{"formula": "surface step SiCl(ads) → Cl(ads) + Si(ads) on CoSi2(111) with Si termination", "xc": "harmonic transition-state theory on optB88-vdW//rev-vdW-DF2", "remark": "the same calculation in rev-vdW-DF2 missed its lab check on barriers", "log10(k_f/s⁻¹) at 200 °C": 7.6, "log10(k_f/s⁻¹) at 300 °C": 8.6, "log10(k_f/s⁻¹) at 400 °C": 9.2, "common logarithm of the rate constant of the back reaction in s⁻¹ per site, at 300 °C and unit coverages": 10.4}
{"formula": "Al(N(CH3)2)Br2* → Al(N(CH3)2)Br* + Br* on the Al-terminated γ-TiAl(110) surface", "xc": "harmonic transition-state theory on optB88-vdW//rev-vdW-DF2", "remark": "the same calculation in rev-vdW-DF2 missed its lab check on barriers", "log10(k_f/s⁻¹) at 200 °C": 11.0, "log10(k_f/s⁻¹) at 300 °C": 11.3, "log10(k_f/s⁻¹) at 400 °C": 11.5, "common logarithm of the rate constant of the back reaction in s⁻¹ per site, at 300 °C and unit coverages": 11.7, "log10 of the reaction probability per incident gas molecule at 300 °C": 0.0}
{"formula": "reaction Ru(acac)2* + H* → Ru(acac)* + Hacac* on Ru/Si-terminated CsCl-type RuSi(110)", "case": "Hacac: acetylacetone (enol), acac: acetylacetonate", "xc": "harmonic transition-state theory on rev-vdW-DF2", "remark": "this method missed its lab check on barriers; the surface itself rearranges; the barrier may be too low, as DFT didn't follow the whole path; DFT didn't follow the whole path", "log10 of the forward rate constant in s⁻¹ at 200 °C, per site at unit coverages": 0.3, "log10 of the forward rate constant in s⁻¹ at 300 °C, per site at unit coverages": 2.7, "log10 of the forward rate constant in s⁻¹ at 400 °C, per site at unit coverages": 4.3, "common logarithm of the rate constant of the back reaction in s⁻¹ per site, at 300 °C and unit coverages": 8.2}
{"formula": "the reaction cyclo[C(C(CH)(CH3))CHCHC(CH2)CHCH]* + O* → cyclo[C(C(C)(CH3))CHCHC(CH2)CHCH]* + OH* on Ru(10-11)", "xc": "harmonic transition-state theory on RPBE//rev-vdW-DF2", "log10 of the forward rate constant in s⁻¹ at 200 °C, per site at unit coverages": -2.0, "log10 of the forward rate constant in s⁻¹ at 300 °C, per site at unit coverages": 0.7, "log10 of the forward rate constant in s⁻¹ at 400 °C, per site at unit coverages": 2.6, "common logarithm of the rate constant of the back reaction in s⁻¹ per site, at 300 °C and unit coverages": 3.8}
{"formula": "bond scission of adsorbed CH2C that gives CHC* and H* on iridium (211)", "xc": "harmonic transition-state theory on r2SCAN+rVV10//rev-vdW-DF2", "remark": "the same calculation in rev-vdW-DF2 missed its lab check on barriers", "log10(k_f/s⁻¹) at 200 °C": 12.0, "log10(k_f/s⁻¹) at 300 °C": 12.2, "log10(k_f/s⁻¹) at 400 °C": 12.3, "common logarithm of the rate constant of the back reaction in s⁻¹ per site, at 300 °C and unit coverages": 4.5}
{"formula": "reaction Ni(Cp)* → Ni(cyclo[CCHCHCHCH])* + H* on Ni(111)", "xc": "harmonic transition-state theory on rev-vdW-DF2", "remark": "this method missed its lab check on barriers; the barrier may be too low, as DFT didn't follow the whole path", "log10(k_f/s⁻¹) at 200 °C": 7.8, "log10(k_f/s⁻¹) at 300 °C": 8.6, "log10(k_f/s⁻¹) at 400 °C": 9.1, "common logarithm of the rate constant of the back reaction in s⁻¹ per site, at 300 °C and unit coverages": 8.3}
{"formula": "the reaction TiF4* + AlI2* → AlFI2* + TiF3* on Al-terminated Al3Ti(110)", "xc": "harmonic transition-state theory on RPBE//rev-vdW-DF2", "log10 of the forward rate constant in s⁻¹ at 200 °C, per site at unit coverages": 5.9, "log10 of the forward rate constant in s⁻¹ at 300 °C, per site at unit coverages": 7.2, "log10 of the forward rate constant in s⁻¹ at 400 °C, per site at unit coverages": 8.1, "common logarithm of the rate constant of the back reaction in s⁻¹ per site, at 300 °C and unit coverages": 10.9}
{"formula": "the reaction SiH2I* → SiHI* + H* on Si-terminated hexagonal MoSi2(10-11)", "xc": "harmonic transition-state theory on rev-vdW-DF2", "remark": "this method missed its lab check on barriers; the surface itself rearranges; no saddle, as the path falls straight to the products", "log10(k_f/s⁻¹) at 200 °C": 11.9, "log10(k_f/s⁻¹) at 300 °C": 12.0, "log10(k_f/s⁻¹) at 400 °C": 12.0, "common logarithm of the rate constant of the back reaction in s⁻¹ per site, at 300 °C and unit coverages": 7.7}
{"formula": "CH3C(CH)N* dissociation to CH3C(C)N* + H* on the NiAl(110) surface exposing both Al and Ni", "xc": "harmonic transition-state theory on r2SCAN+rVV10//rev-vdW-DF2", "remark": "the same calculation in rev-vdW-DF2 missed its lab check on barriers", "log10(k_f/s⁻¹) at 200 °C": 3.6, "log10(k_f/s⁻¹) at 300 °C": 5.3, "log10(k_f/s⁻¹) at 400 °C": 6.5, "common logarithm of the rate constant of the back reaction in s⁻¹ per site, at 300 °C and unit coverages": 7.9}
{"formula": "CH3CH2CHC* → CH3CHCHC* + H* on the Al-terminated θ-CuAl2(001) surface", "xc": "harmonic transition-state theory on r2SCAN+rVV10//rev-vdW-DF2", "remark": "the same calculation in rev-vdW-DF2 missed its lab check on barriers", "log10(k_f/s⁻¹) at 200 °C": 2.8, "log10(k_f/s⁻¹) at 300 °C": 4.5, "log10(k_f/s⁻¹) at 400 °C": 5.8, "common logarithm of the rate constant of the back reaction in s⁻¹ per site, at 300 °C and unit coverages": 6.8}
{"formula": "bond scission of adsorbed RhHF5 that gives RhF5* and H* on rhodium (111)", "xc": "harmonic transition-state theory on rev-vdW-DF2", "remark": "this method missed its lab check on barriers", "log10(k_f/s⁻¹) at 200 °C": 12.7, "log10(k_f/s⁻¹) at 300 °C": 12.8, "log10(k_f/s⁻¹) at 400 °C": 12.8, "common logarithm of the rate constant of the back reaction in s⁻¹ per site, at 300 °C and unit coverages": 4.7}
{"formula": "the reaction SiN(C(CH3)(NCH3))(CH3)* → Me-amd* + Si* on Co/Si-terminated CoSi(100)", "case": "Me-amd: N,N'-dimethylacetamidinate", "xc": "harmonic transition-state theory on RPBE//rev-vdW-DF2", "remark": "no saddle, as the path falls straight to the products", "log10(k_f/s⁻¹) at 200 °C": 13.0, "log10(k_f/s⁻¹) at 300 °C": 13.1, "log10(k_f/s⁻¹) at 400 °C": 13.1, "common logarithm of the rate constant of the back reaction in s⁻¹ per site, at 300 °C and unit coverages": 5.1}
{"formula": "reaction W((CH3)3CN)2(N(CH3)2)2* → W((CH3)3CN)2(N(CH3)2)* + N(CH3)2* on Si-terminated tetragonal WSi2(112)", "xc": "harmonic transition-state theory on RPBE//rev-vdW-DF2", "log10(k_f/s⁻¹) at 200 °C": 7.3, "log10(k_f/s⁻¹) at 300 °C": 8.3, "log10(k_f/s⁻¹) at 400 °C": 9.1, "common logarithm of the rate constant of the back reaction in s⁻¹ per site, at 300 °C and unit coverages": -5.8, "log10 of the reaction probability per incident gas molecule at 300 °C": -15.4}
{"formula": "dissociation of adsorbed TiBr3 into adsorbed TiBr2 and adsorbed Br on the Si-terminated (021) surface of C49-TiSi2 (indexed with a < c < b)", "xc": "harmonic transition-state theory on r2SCAN+rVV10//rev-vdW-DF2", "remark": "the same calculation in rev-vdW-DF2 missed its lab check on barriers; the surface itself rearranges", "log10(k_f/s⁻¹) at 200 °C": 6.8, "log10(k_f/s⁻¹) at 300 °C": 7.9, "log10(k_f/s⁻¹) at 400 °C": 8.7}
{"formula": "ALD surface step NH3* + Br* → NH2* + HBr* on Mo(110) with 3.6 nm⁻² of preadsorbed Br", "case": "surface cell area 1.12 nm²", "xc": "harmonic transition-state theory on optB88-vdW//rev-vdW-DF2", "remark": "the same calculation in rev-vdW-DF2 missed its lab check on clean surfaces' barriers", "log10 of the forward rate constant in s⁻¹ at 200 °C, per site at unit coverages": -5.6, "log10 of the forward rate constant in s⁻¹ at 300 °C, per site at unit coverages": -2.4, "log10 of the forward rate constant in s⁻¹ at 400 °C, per site at unit coverages": -0.2, "common logarithm of the rate constant of the back reaction in s⁻¹ per site, at 300 °C and unit coverages": 10.0}
{"formula": "the reaction SiCl3* → SiCl2* + Cl* on Si-terminated PtSi(011) (axes b < a < c)", "xc": "harmonic transition-state theory on optB88-vdW//rev-vdW-DF2", "remark": "the same calculation in rev-vdW-DF2 missed its lab check on barriers", "log10(k_f/s⁻¹) at 200 °C": 8.4, "log10(k_f/s⁻¹) at 300 °C": 9.1, "log10(k_f/s⁻¹) at 400 °C": 9.6, "common logarithm of the rate constant of the back reaction in s⁻¹ per site, at 300 °C and unit coverages": 6.2}
{"formula": "splitting of surface-bound BO into adsorbed boron and oxygen atoms on Al-terminated RuAl(100)", "xc": "harmonic transition-state theory on RPBE//rev-vdW-DF2", "log10(k_f/s⁻¹) at 200 °C": -7.6, "log10(k_f/s⁻¹) at 300 °C": -4.1, "log10(k_f/s⁻¹) at 400 °C": -1.6, "common logarithm of the rate constant of the back reaction in s⁻¹ per site, at 300 °C and unit coverages": 7.2}
{"formula": "Ir(CH2CHCH2)(CO)2(ads) → Ir(CO)2(ads) + CH2CHCH2(ads) on mixed-terminated (Al/Ir) IrAl(110)", "xc": "harmonic transition-state theory on r2SCAN+rVV10//rev-vdW-DF2", "remark": "the same calculation in rev-vdW-DF2 missed its lab check on barriers", "log10(k_f/s⁻¹) at 200 °C": 2.8, "log10(k_f/s⁻¹) at 300 °C": 4.6, "log10(k_f/s⁻¹) at 400 °C": 6.0, "common logarithm of the rate constant of the back reaction in s⁻¹ per site, at 300 °C and unit coverages": 2.8}
{"formula": "CH3NH2* → CH3* + NH2* on Si-terminated TaSi2(10-12)", "xc": "harmonic transition-state theory on r2SCAN+rVV10//rev-vdW-DF2", "remark": "the same calculation in rev-vdW-DF2 missed its lab check on barriers", "log10(k_f/s⁻¹) at 200 °C": -1.0, "log10(k_f/s⁻¹) at 300 °C": 1.7, "log10(k_f/s⁻¹) at 400 °C": 3.7, "common logarithm of the rate constant of the back reaction in s⁻¹ per site, at 300 °C and unit coverages": -11.5, "log10 of the reaction probability per incident gas molecule at 300 °C": -6.0}
{"formula": "Ta(NH3)Br5* → Ta(HBr)(NH2)Br4* on the N-terminated ε-TaN(10-11) surface", "xc": "harmonic transition-state theory on optB88-vdW//rev-vdW-DF2", "remark": "the same calculation in rev-vdW-DF2 missed its lab check on barriers; the path may rise further; only an estimate, as no saddle converged", "log10(k_f/s⁻¹) at 200 °C": 4.4, "log10(k_f/s⁻¹) at 300 °C": 5.9, "log10(k_f/s⁻¹) at 400 °C": 7.0}
{"formula": "surface reaction between WCl6* and SiH3* giving WCl5* and SiH3Cl* on tungsten (110)", "xc": "harmonic transition-state theory on RPBE//rev-vdW-DF2", "remark": "close to its periodic image, so may depend on the cell's size; only an estimate, as no saddle converged; further bonds break past the saddle", "log10 of the forward rate constant in s⁻¹ at 200 °C, per site at unit coverages": 6.1, "log10 of the forward rate constant in s⁻¹ at 300 °C, per site at unit coverages": 7.3, "log10 of the forward rate constant in s⁻¹ at 400 °C, per site at unit coverages": 8.1, "common logarithm of the rate constant of the back reaction in s⁻¹ per site, at 300 °C and unit coverages": -15.5}
{"formula": "the reaction MoO(NH2)Cl* → MoO(NH2)* + Cl* on Mo/N-terminated β-Mo2N(001)", "xc": "harmonic transition-state theory on optB88-vdW//rev-vdW-DF2", "remark": "the same calculation in rev-vdW-DF2 missed its lab check on barriers", "log10(k_f/s⁻¹) at 200 °C": 12.4, "log10(k_f/s⁻¹) at 300 °C": 12.5, "log10(k_f/s⁻¹) at 400 °C": 12.5, "common logarithm of the rate constant of the back reaction in s⁻¹ per site, at 300 °C and unit coverages": 10.0}
{"formula": "the reaction C2H4* → 2 CH2* on Co(0001)", "xc": "harmonic transition-state theory on rev-vdW-DF2", "remark": "this method missed its lab check on barriers", "log10(k_f/s⁻¹) at 200 °C": 4.0, "log10(k_f/s⁻¹) at 300 °C": 5.6, "log10(k_f/s⁻¹) at 400 °C": 6.7, "common logarithm of the rate constant of the back reaction in s⁻¹ per site, at 300 °C and unit coverages": 8.3, "log10 of the reaction probability per incident gas molecule at 300 °C": -1.1}
{"formula": "the reaction Al(CH3)(Cp)* → Al(CH3)* + (Cp)* on Al/Co-terminated CoAl(110)", "xc": "harmonic transition-state theory on optB88-vdW//rev-vdW-DF2", "remark": "the same calculation in rev-vdW-DF2 missed its lab check on barriers", "log10(k_f/s⁻¹) at 200 °C": 7.9, "log10(k_f/s⁻¹) at 300 °C": 8.9, "log10(k_f/s⁻¹) at 400 °C": 9.6, "common logarithm of the rate constant of the back reaction in s⁻¹ per site, at 300 °C and unit coverages": 8.7}
{"formula": "Ti(HBr)(NH2)Br3(ads) → Ti(NH2)Br3(ads) + HBr(ads) on mixed-terminated (N/Ti) TiN(100)", "xc": "harmonic transition-state theory on optB88-vdW//rev-vdW-DF2", "remark": "the same calculation in rev-vdW-DF2 missed its lab check on barriers; a bond is so stretched that an adsorbate may be little more than its pieces; freeing the products takes more than this barrier; only an estimate, as no saddle converged; a reactant or product has no intact minimum", "log10(k_f/s⁻¹) at 200 °C": 11.5, "log10(k_f/s⁻¹) at 300 °C": 11.6, "log10(k_f/s⁻¹) at 400 °C": 11.6}
{"formula": "elementary step *SiI3OCH(CH2N(CH3)2)(CH3) → *SiI2OCH(CH2N(CH3)2)(CH3) + *I over NiSi2(111) (Si-terminated)", "xc": "harmonic transition-state theory on optB88-vdW//rev-vdW-DF2", "remark": "the same calculation in rev-vdW-DF2 missed its lab check on barriers", "log10(k_f/s⁻¹) at 200 °C": 11.1, "log10(k_f/s⁻¹) at 300 °C": 11.4, "log10(k_f/s⁻¹) at 400 °C": 11.7, "common logarithm of the rate constant of the back reaction in s⁻¹ per site, at 300 °C and unit coverages": 0.8, "log10 of the reaction probability per incident gas molecule at 300 °C": 0.0}
{"formula": "AlI3* dissociation to AlI2* + I* on the RhAl(110) surface exposing both Al and Rh", "xc": "harmonic transition-state theory on r2SCAN+rVV10//rev-vdW-DF2", "remark": "the same calculation in rev-vdW-DF2 missed its lab check on barriers; it probably has a faster way to split; no saddle, as the path falls straight to the products", "log10(k_f/s⁻¹) at 200 °C": 13.0, "log10(k_f/s⁻¹) at 300 °C": 13.1, "log10(k_f/s⁻¹) at 400 °C": 13.1, "log10 of the reaction probability per incident gas molecule at 300 °C": 0.0}
{"formula": "reaction Ni(tmeda)* → Ni(CH3N(CH2)CH2CH2N(CH3)CH3)* + H* on Ni/Si-terminated NiSi(111)", "case": "tmeda: tetramethylethylenediamine", "xc": "harmonic transition-state theory on r2SCAN+rVV10//rev-vdW-DF2", "remark": "the same calculation in rev-vdW-DF2 missed its lab check on barriers", "log10(k_f/s⁻¹) at 200 °C": -1.2, "log10(k_f/s⁻¹) at 300 °C": 1.5, "log10(k_f/s⁻¹) at 400 °C": 3.5, "common logarithm of the rate constant of the back reaction in s⁻¹ per site, at 300 °C and unit coverages": -3.6}
{"formula": "Al(N(CH3)2)Cp* → Al(N(CH3)2)* + Cp* on Al/Sc-terminated Al3Sc(111) (* = adsorbed)", "xc": "harmonic transition-state theory on r2SCAN+rVV10//rev-vdW-DF2", "remark": "the same calculation in rev-vdW-DF2 missed its lab check on barriers", "log10(k_f/s⁻¹) at 200 °C": 6.7, "log10(k_f/s⁻¹) at 300 °C": 7.7, "log10(k_f/s⁻¹) at 400 °C": 8.5, "common logarithm of the rate constant of the back reaction in s⁻¹ per site, at 300 °C and unit coverages": 3.2}
{"formula": "the reaction OCH(O)NCHO* → OCHNCHO* + O* on Cu(111)", "xc": "harmonic transition-state theory on rev-vdW-DF2", "remark": "this method missed its lab check on barriers", "log10(k_f/s⁻¹) at 200 °C": 10.1, "log10(k_f/s⁻¹) at 300 °C": 10.7, "log10(k_f/s⁻¹) at 400 °C": 11.0, "common logarithm of the rate constant of the back reaction in s⁻¹ per site, at 300 °C and unit coverages": 5.6}